First-principles data

the gas-phase dissociation SnCl(OEt)⁻ → Sn(OEt) + Cl⁻ was studied in ωB97M-V//ωB97X-D3(BJ) (remark: not checked against measurements), where its dissociation energy (T = 0 K) equals 1.68 eV.